PET-OMat-S (machine-learned potential) run on C2Sn5Pb (#25) finished: polycrystalline shear modulus in the Voigt-Reuss-Hill approximation = 14.05 GPa, Hill Young's modulus EH = 38.45 GPa, maximum phonon frequency at Γ (simulation cell) = 552.7 cm^-1, ν (Hill average) = 0.368, polycrystalline longitudinal elastic wave velocity vl = 3.205 km s⁻¹, polycrystalline transverse sound velocity = 1.465 km s⁻¹
PET-OMat-S (machine-learned potential) run on ordered In0.25Al0.75As (#25) finished: polycrystalline shear modulus in the Voigt-Reuss-Hill approximation = 35.38 GPa, Hill Young's modulus EH = 89.21 GPa, ν (Hill average) = 0.261, theoretical Vickers hardness (Hv, empirical model) = 5.343 GPa, polycrystalline longitudinal elastic wave velocity vl = 5.143 km s⁻¹, polycrystalline transverse sound velocity = 2.926 km s⁻¹
MACE-MPA-0 (machine-learned potential) run on BeCdPb2As4 (#121) finished: polycrystalline shear modulus in the Voigt-Reuss-Hill approximation = 16.69 GPa, Hill Young's modulus EH = 45.42 GPa, elastic stiffness constant C11 = 72.69 GPa, elastic stiffness constant C12 = 51.14 GPa, elastic stiffness constant C13 = 45.95 GPa, elastic stiffness constant C33 = 62.57 GPa
MACE-MPA-0 (machine-learned potential) run on Ti3TaIn2 (P-3m1) finished: polycrystalline shear modulus in the Voigt-Reuss-Hill approximation = 53.12 GPa, Hill Young's modulus EH = 140.1 GPa, elastic stiffness constant C11 = 214.6 GPa, elastic stiffness constant C12 = 102.1 GPa, elastic stiffness constant C13 = 78.82 GPa, elastic stiffness constant C33 = 209.3 GPa
MACE-MPA-0 (machine-learned potential) run on CuAg3Al4O8 (#166) finished: polycrystalline shear modulus in the Voigt-Reuss-Hill approximation = 71.82 GPa, Hill Young's modulus EH = 187.7 GPa, elastic stiffness constant C11 = 275.7 GPa, elastic stiffness constant C12 = 87.54 GPa, elastic stiffness constant C13 = 73.44 GPa, elastic stiffness constant C33 = 467.4 GPa
PBEsol run on Zr2Pt2AlBi (I-42d) finished: polycrystalline shear modulus in the Voigt-Reuss-Hill approximation = 60.27 GPa, Hill Young's modulus EH = 157.6 GPa, elastic stiffness constant C11 = 207.0 GPa, elastic stiffness constant C12 = 103.3 GPa, elastic stiffness constant C13 = 100.8 GPa
PET-MAD-S 1.6 (machine-learned potential) run on Li3Lu3SeS5 (Cm) finished: polycrystalline shear modulus in the Voigt-Reuss-Hill approximation = 34.72 GPa, Hill Young's modulus EH = 85.35 GPa, maximum phonon frequency at Γ (simulation cell) = 292.4 cm^-1, ΔE_mix vs. R-3m LiLuS2 and R-3m LiLuSe2 = 3.218 meV per atom, ν (Hill average) = 0.229, polycrystalline longitudinal elastic wave velocity vl = 4.240 km s⁻¹
MACE-MPA-0 (machine-learned potential) run on Y2Pt2Pd4B (#139) (remark: doubtful: the cell is unstable against strain in DFT) finished: polycrystalline shear modulus in the Voigt-Reuss-Hill approximation = 47.97 GPa, Hill Young's modulus EH = 130.9 GPa, elastic stiffness constant C11 = 226.8 GPa, elastic stiffness constant C12 = 136.0 GPa, elastic stiffness constant C13 = 122.5 GPa, elastic stiffness constant C33 = 230.9 GPa
PET-MAD-S 1.6+D3(BJ) (machine-learned potential) run on Mg4Zn2S4TeSe (#8) finished: polycrystalline shear modulus in the Voigt-Reuss-Hill approximation = 21.25 GPa, Hill Young's modulus EH = 56.88 GPa, maximum phonon frequency at Γ (simulation cell) = 361.2 cm^-1, ΔE_mix vs. Cmc21 Mg2ZnS2Se and Cmc21 Mg2ZnS2Te = 4.628 meV per atom, ν (Hill average) = 0.338, polycrystalline longitudinal elastic wave velocity vl = 5.101 km s⁻¹
MACE-MPA-0 (machine-learned potential) run on WRuNiSi3 (#160) finished: polycrystalline shear modulus in the Voigt-Reuss-Hill approximation = 36.24 GPa, Hill Young's modulus EH = 101.1 GPa, elastic stiffness constant C11 = 189.2 GPa, elastic stiffness constant C12 = 133.2 GPa, elastic stiffness constant C13 = 139.6 GPa, elastic stiffness constant C33 = 267.4 GPa
PET-OMat-S (machine-learned potential) run on ZnCu4NiSe8 (#160) finished: polycrystalline shear modulus in the Voigt-Reuss-Hill approximation = 8.78 GPa, Hill Young's modulus EH = 25.39 GPa, maximum phonon frequency at Γ (simulation cell) = 236.9 cm^-1, ΔE_mix vs. F-43m Zn5NiSe8 and F-43m Cu5NiSe8 = 3.763 meV per atom, ν (Hill average) = 0.447, polycrystalline longitudinal elastic wave velocity vl = 3.854 km s⁻¹
r2SCAN run on MoIr3Co2 (#2) (remark: doubtful) finished: polycrystalline shear modulus in the Voigt-Reuss-Hill approximation = 152.9 GPa, Hill Young's modulus EH = 389.6 GPa, ν (Hill average) = 0.274, polycrystalline longitudinal elastic wave velocity vl = 5.493 km s⁻¹, polycrystalline transverse sound velocity = 3.064 km s⁻¹, Debye temperature from elastic wave velocities = 427.2 K